Calculated properties

Compound	System	Theory	Remark	Result
[MoO2(OH)2(H2O)](aq) + C6H8O7 ⇌ [MoO2(C6H7O7)(OH)](aq) + 2 H2O	ligand, in any protonation state: citrate	LC-ωPBE-D3(BJ)/SMD//B3LYP-D4 with no outer waters	not checked against measurements, and ωB97M-V/SMD's mean absolute error on binding constants is 8.1 log units	log10 of the equilibrium constant at 25 °C 5.5
amorphous In-Ga-Zn oxide (In:Ga:Zn = 1:3:6)	O atom (bonded to 2 Ga and 1 Zn at 1.81 to 1.99 Å), defect-free, quenched sample 4	r2SCAN with semicore states	such values missed their lab check; a learned potential made the glass	quadrupole coupling C_Q of ¹⁷O 5.16 MHz